Within hybrid DFT (HSE06), Hg₂TeS (Pna2₁) is found to have a calculated smallest valence-to-conduction band separation at the same k-point of 0.21 eV and a calculated electronic band gap Eg with SOC included of 0.06 eV.
gallium sesquioxide (Cc) was studied in hybrid DFT (HSE06), where its calculated smallest valence-to-conduction band separation at the same k-point equals 3.93 eV. Measurements on Ga2O3 (β, C2/m) find a smallest direct gap of 4.9 eV (ARPES).